First-principles data

DFT (PBEsol) run on Mg3GeSe4 (I-42m) finished: effective mass of electrons = 0.51 m_e
DFT (PBEsol) run on SrCaHf3O8 (Cm) finished: effective mass of electrons = 1.04 m_e